Calculated properties

| compound | space group | functional | remark | result |
|---|---|---|---|---|
| AlScSeTe₃Zn | P1 | hybrid DFT (HSE06) | - | calculated bandgap energy 1.59 eV |
| Co₄Ga₃Pb | R3̄m | DFT (r2SCAN) | - | mean atomic volume 13.3 Å^3/atom |
| Pd₂SbTe₃ | P3̄m1 | DFT (PBEsol) | without LO-TO splitting | top zone-centre optical mode 192 cm-1 |
| MgSnS3 | C2/c | TASK | - | hole effective mass (harmonic mean over directions) 1.365 m₀ |